A pair made of hydrogen at an interstitial site and a substitutional phosphorus impurity at the silicon site in zircon (ZrSiO₄) (charge -1, spin 1/2, about C1 symmetry, nucleus: O with 1 P at 1.58 Å and 2 Zr at 2.25 to 2.36 Å, 2.36 Å from the atom with the most spin) was studied in PBEsol on HSE06 geometries (remark: this charge is never the stable one), where its isotropic ¹⁷O hyperfine coupling a equals 2.34 MHz, its axial ¹⁷O hyperfine coupling b (A∥ = a + 2b) equals -1.04 MHz, its quadrupole coupling eQVzz/h of ¹⁷O equals -5.58 MHz and its net spin on the atom (in its Voronoi cell) equals 0.027 electrons.
Within PBEsol on HSE06 geometries, Ga on Al's site next to Zn on Al's site in α-Al2O3 (space group R-3c) (charge +1, spin 1, about C1 symmetry, nucleus: O with 3 Al at 1.88 to 1.98 Å and 1 Zn at 2.04 Å, 2.63 Å from the atom with the most spin) (remark: HSE06, which gave the structure, may spread the hole too far) is found to have an isotropic ¹⁷O hyperfine coupling a of -8.81 MHz, an axial ¹⁷O hyperfine coupling b (A∥ = a + 2b) of -15.4 MHz, a quadrupole coupling eQVzz/h of ¹⁷O of -3.48 MHz and a net spin on the atom (in its Voronoi cell) of 0.194 electrons.
Within HSE06, a pair made of oxygen at an interstitial site and a substitutional gallium impurity at the silicon site in 4H-silicon carbide (space group P6₃mc, no. 186) (4H polytype, charge 0, spin 1/2, on the quasi-cubic site of Si, about Cs symmetry, nucleus: O with 1 C at 1.35 Å, 1 Si at 1.65 Å and 1 Ga at 2.01 Å, part of the defect, 1.35 Å from the atom with the most spin) is found to have an isotropic ¹⁷O hyperfine coupling a of -28.5 MHz, an axial ¹⁷O hyperfine coupling b (A∥ = a + 2b) of -17.6 MHz, a quadrupole coupling eQVzz/h of ¹⁷O of 8.16 MHz, a field-gradient asymmetry η of 0.76, a net spin on the atom (in its Voronoi cell) of 0.096 electrons and a net s spin on the atom (in its PAW sphere) of 0.003 electrons.
A substitutional rhodium impurity at the hafnium site in monoclinic hafnium oxide (charge +2, spin 3/2, about C1 symmetry, nucleus: O with 3 Hf at 2.05 to 2.12 Å, 5.18 Å from the atom with the most spin) was studied in HSE06 (remark: a lower, rearranged state exists), where its isotropic ¹⁷O hyperfine coupling a equals -4.05 MHz, its axial ¹⁷O hyperfine coupling b (A∥ = a + 2b) equals -4.73 MHz, its net spin on the atom (in its Voronoi cell) equals 0.083 electrons, its net s spin on the atom (in its PAW sphere) equals 0.002 electrons and its net p spin on the atom (in its PAW sphere) equals 0.074 electrons.
A pair made of a substitutional hafnium impurity at the yttrium site and a substitutional aluminum impurity at the yttrium site in cubic yttrium oxide (charge 0, spin 1/2, on the Y site with 6 O at a mean 2.28 Å and the Y site with 6 O at a mean 2.28 Å, about C1 symmetry, nucleus: O with 4 Y at 2.23 to 2.31 Å, 4.09 Å from the atom with the most spin) was studied in HSE06, where its isotropic ¹⁷O hyperfine coupling a equals -21.4 MHz, its axial ¹⁷O hyperfine coupling b (A∥ = a + 2b) equals -4.15 MHz, its net spin on the atom (in its Voronoi cell) equals 0.076 electrons, its net s spin on the atom (in its PAW sphere) equals 0.002 electrons and its net p spin on the atom (in its PAW sphere) equals 0.017 electrons.
N on O's site next to a vacancy of Mg in MgO (space group Fm-3m) (charge -1, spin 1, about C2v symmetry, nucleus: O with 6 Mg at 2.08 to 2.14 Å, 2.93 Å from the atom with the most spin, mean of 2 alike) was studied in r2SCAN on HSE06 geometries (remark: in a test radical the isotropic part was over 25% off the all-electron value), where its isotropic ¹⁷O hyperfine coupling a equals -5.17 MHz and its axial ¹⁷O hyperfine coupling b (A∥ = a + 2b) equals -4.67 MHz.
Ag on Zn's site next to N on O's site in wurtzite ZnO (space group P63mc) (charge 0, spin 1, about C1 symmetry, nucleus: O with 3 Zn at 1.93 to 1.94 Å and 1 Ag at 2.25 Å, 3.44 Å from the atom with the most spin) was studied in HSE06 (remark: the ground state is unsure), where its isotropic ¹⁷O hyperfine coupling a equals -6.42 MHz, its axial ¹⁷O hyperfine coupling b (A∥ = a + 2b) equals -4.30 MHz, its quadrupole coupling eQVzz/h of ¹⁷O equals 1.08 MHz, its field-gradient asymmetry η equals 0.30, its net spin on the atom (in its Voronoi cell) equals 0.053 electrons and its net s spin on the atom (in its PAW sphere) equals 0.002 electrons.
Within r2SCAN on HSE06 geometries, a substitutional nickel impurity at the tin site in rutile tin dioxide (charge -2, spin 1, about D2h symmetry, nucleus: O with 2 Sn at 2.01 Å and 1 Ni at 2.08 Å, 2.08 Å from the atom with the most spin, mean of 2 alike) (remark: in a test radical the isotropic part was over 25% off the all-electron value) is found to have an isotropic ¹⁷O hyperfine coupling a of -31.4 MHz and an axial ¹⁷O hyperfine coupling b (A∥ = a + 2b) of -3.10 MHz.
Within DD-PBE0 on HSE06 geometries, a pair made of a substitutional carbon impurity at the oxygen site and a substitutional aluminum impurity at the zirconium site in monoclinic zirconia (space group P2₁/c, no. 14) (charge 0, spin 1/2, on the O site with 3 Zr at a mean 2.09 Å, about C1 symmetry, nucleus: O with 4 Zr at 2.12 to 2.37 Å, 2.84 Å from the atom with the most spin) (remark: this charge is never the stable one) is found to have an isotropic ¹⁷O hyperfine coupling a of -9.41 MHz, an axial ¹⁷O hyperfine coupling b (A∥ = a + 2b) of -2.56 MHz, a quadrupole coupling eQVzz/h of ¹⁷O of -1.07 MHz and a net spin on the atom (in its Voronoi cell) of 0.019 electrons.
Tc on Si's site in α-quartz SiO2 (space group P3221) (charge -1, spin 2, about C2 symmetry, nucleus: O with 2 Si at 1.60 to 1.62 Å, 3.54 Å from the atom with the most spin, mean of 2 alike) was studied in PBEsol on HSE06 geometries, where its isotropic ¹⁷O hyperfine coupling a equals -0.89 MHz, its axial ¹⁷O hyperfine coupling b (A∥ = a + 2b) equals -0.23 MHz, its quadrupole coupling eQVzz/h of ¹⁷O equals -5.43 MHz and its net spin on the atom (in its Voronoi cell) equals 0.006 electrons.
Al on Ge's site next to N on O's site in alpha-quartz GeO2 (space group P3121) (charge 0, spin 1, about C1 symmetry, nucleus: O with 1 Al at 1.71 Å and 1 Ge at 1.72 Å, 2.76 Å from the atom with the most spin) was studied in DD-PBE0 on HSE06 geometries, where its isotropic ¹⁷O hyperfine coupling a equals -6.16 MHz, its axial ¹⁷O hyperfine coupling b (A∥ = a + 2b) equals -3.54 MHz, its quadrupole coupling eQVzz/h of ¹⁷O equals -5.96 MHz and its net spin on the atom (in its Voronoi cell) equals 0.038 electrons.
A substitutional germanium impurity at the hafnium site in hafnon (hafnium silicate) (charge +1, spin 1/2, about C1 symmetry, nucleus: O with 1 Si at 1.57 Å and 1 Hf at 2.08 Å, 2.56 Å from the atom with the most spin) was studied in DD-PBE0 on HSE06 geometries, where its isotropic ¹⁷O hyperfine coupling a equals -10.4 MHz, its axial ¹⁷O hyperfine coupling b (A∥ = a + 2b) equals -12.5 MHz and its net spin on the atom (in its Voronoi cell) equals 0.071 electrons.
A pair made of a substitutional strontium impurity at the lanthanum site and a substitutional silicon impurity at the lanthanum site in hexagonal lanthanum oxide (space group P3̄m1, no. 164) (charge +1, spin 1/2, about C1 symmetry, nucleus: O with 1 Si at 1.65 Å and 2 La at 2.62 to 2.73 Å, 2.8 Å from the atom with the most spin) was studied in DD-PBE0 on HSE06 geometries (remark: a lower, rearranged state exists), where its isotropic ¹⁷O hyperfine coupling a equals -11.2 MHz, its axial ¹⁷O hyperfine coupling b (A∥ = a + 2b) equals -10.2 MHz, its quadrupole coupling eQVzz/h of ¹⁷O equals -2.87 MHz and its net spin on the atom (in its Voronoi cell) equals 0.057 electrons.
Within PBEsol on HSE06 geometries, Ta on Hf's site in HfZrO4 (space group Pc) (polar orthorhombic phase, Hf and Zr in alternate (001) planes, charge -2, spin 1/2, about C1 symmetry, nucleus: O with 2 Zr at 2.03 to 2.12 Å and 1 Ta at 2.06 Å, 2.06 Å from the atom with the most spin) (remark: this charge is never the stable one) is found to have an isotropic ¹⁷O hyperfine coupling a of -1.93 MHz, an axial ¹⁷O hyperfine coupling b (A∥ = a + 2b) of -4.75 MHz, a quadrupole coupling eQVzz/h of ¹⁷O of 2.19 MHz and a net spin on the atom (in its Voronoi cell) of 0.053 electrons.
Cd on Ga's site in β-Ga2O3 (space group C2/m) (charge 0, spin 1/2, on the Ga site with 6 O at a mean 2.00 Å, about C1 symmetry, nucleus: O with 2 Ga at 1.81 to 1.90 Å and 1 Cd at 2.17 Å, 3.42 Å from the atom with the most spin) was studied in DD-PBE0 on HSE06 geometries, where its isotropic ¹⁷O hyperfine coupling a equals -4.98 MHz, its axial ¹⁷O hyperfine coupling b (A∥ = a + 2b) equals -8.84 MHz, its quadrupole coupling eQVzz/h of ¹⁷O equals 4.38 MHz and its net spin on the atom (in its Voronoi cell) equals 0.050 electrons.
Within PBEsol on HSE06 geometries, a pair made of a substitutional zinc impurity at the indium site and a substitutional nitrogen impurity at the oxygen site in bixbyite indium oxide (space group Ia3̄, no. 206) (charge +1, spin 1/2, on the In site with 6 O at a mean 2.19 Å, about C1 symmetry, nucleus: O with 4 In at 2.14 to 2.24 Å, 2.73 Å from the atom with the most spin) is found to have an isotropic ¹⁷O hyperfine coupling a of -15.3 MHz, an axial ¹⁷O hyperfine coupling b (A∥ = a + 2b) of -6.83 MHz, a quadrupole coupling eQVzz/h of ¹⁷O of 1.69 MHz and a net spin on the atom (in its Voronoi cell) of 0.041 electrons.
Within PBEsol on HSE06 geometries, B on Si's site next to B on Si's site in Si2N2O (space group Cmc21) (charge -1, spin 1/2, about C1 symmetry, nucleus: O with 2 Si at 1.62 to 1.63 Å, 2.82 Å from the atom with the most spin) is found to have an isotropic ¹⁷O hyperfine coupling a of -2.56 MHz, an axial ¹⁷O hyperfine coupling b (A∥ = a + 2b) of -3.46 MHz, a quadrupole coupling eQVzz/h of ¹⁷O of -5.14 MHz and a net spin on the atom (in its Voronoi cell) of 0.019 electrons.